Calculated properties

## corundum-type In<sub>2</sub>O<sub>3</sub>(0001) surface, film 4.9 angstroms in thickness
GGA-PBE results
valence band maximum below the vacuum level: 5.62 eV
experiment: In2O3 (Ia-3): ionisation energy = 8.15 eV

## MgSiO3 in C2/m, (001) surface, 16.7 Å film
GGA-PBE results
valence band maximum below the vacuum level: 6.03 eV